formula	system	method	remark	Hirshfeld magnetic moment of Sr [Bohr magnetons]	total magnetization [Bohr magnetons]
one Sr atom on free-standing pristine monolayer 1T-TiS2	where it lands	r²SCAN+rVV10	the spin state depends on the k-mesh	0.00	0.96